DFT results

At the LDA level, a Pb atom occupying a Mg lattice site in rhombohedral Sn2Mg2Ca2Ba [#166] (on 1 of 8 sublattice sites) shows a density of states within about 0.4 eV of the Fermi level of 0.330 states/eV per atom.

According to mTASK, the (100) surface of YRhAu2 [I4/mmm] (6.0 Å film) has a work function of 3.60 eV.

At the GGA-PBEsol level, monoclinic Sc4Fe2SiGe3 [#8] shows a formation energy of -0.70 eV/atom.

According to GGA-PBEsol, a Sb atom occupying a Si lattice site in tetragonal GaNi4Ir2Si [#115] (on 1 of 4 sublattice sites) has a density of states within about 0.4 eV of the Fermi level of 1.074 states/eV per atom, a spin polarisation near the Fermi level of -15.97 % and a largest spin moment on one atom of 0.379 μB.

At the HSE06+D3(BJ) level, an I atom occupying a Se lattice site (site 3 of 3) in rhombohedral ordered MoSe1.75S0.25 [#160] (on 1 of 14 sublattice sites) shows a theoretical widest gap near the Fermi level of 0.838 eV and a theoretical gap between filled and empty levels of 0.000 eV.

At the r2SCAN+SOC level, a Ta atom occupying a Nb lattice site (next to 4 Ge, 4 Nb, 4 Ni and 1 Si) in tetragonal Ni2Nb2GeSi [#99] (on 1 of 8 sublattice sites) shows a density of states within about 0.4 eV of the Fermi level of 0.671 states/eV per atom.

According to r²SCAN, the (110) face of orthorhombic RhNb [#51] (t_film = 3.7 Å) has a surface energy of 2.38 J/m2.

At the optB88-vdW level, a thin (100)-oriented layer of GaZn2CaSi (film thickness ~8 Å, plane indexed on the ordered lattice, Ba replacing the outermost Ca atoms) shows a density of states within about 0.2 eV of the Fermi level of 0.342 states/eV per atom.

At the HSE level, monoclinic GaAlIn2S4 [#5] shows an energy of mixing from InAlS2 and InGaS2 in the P-1 structure of 1.214 meV/atom.

According to HISS, orthorhombic Al6Fe [#63] has a density of states within about 0.4 eV of the Fermi level of 0.230 states/eV per atom.

At the GGA-PBEsol level, neutral interstitial H in cubic MoCa6O8 [#225] (30-atom host supercell) (remark: doubtful) shows a density of states within about 0.4 eV of the Fermi level of 0.190 states/eV per atom, a spin polarisation near the Fermi level of 96.83 %, a net spin moment of the cell of 5 μB and a largest spin moment on one atom of 1.471 μB.

At the HSE level, MnFe2Co8Ni [Cmm2] shows a density of states within about 0.4 eV of the Fermi level of 0.354 states/eV per atom, a spin polarisation near the Fermi level of -45.84 % and a largest spin moment on one atom of 3.651 μB.

According to HISS, the (100) face of tetragonal In4Ag [#87] (t_film = 10.3 Å) (remark: doubtful: it includes the strain energy of another functional's geometry) has a surface energy of 0.47 J/m2.

At the GGA-PBEsol level, trigonal Ag2CuSc3Se6 [#162] shows a volume of 20.1 Å³/atom.

According to GGA-PBEsol, the (010) surface of GdSeO3Cl [Pnma] (7.0 Å film) has a mean distance to the nearest neighbour of 1.966 Å, a distance between the film's outermost nuclei of 6.030 Å and a shortest distance between two atoms of 1.697 Å.

At the MS-PBEl level, tetragonal AgAuMn [#107] shows a density of states within about 0.2 eV of the Fermi level of 0.351 states/eV per atom, a mean Fermi velocity of 7.818 10⁵ m/s, a spin polarisation near the Fermi level of -19.82 % and a largest spin moment on one atom of 4.098 μB.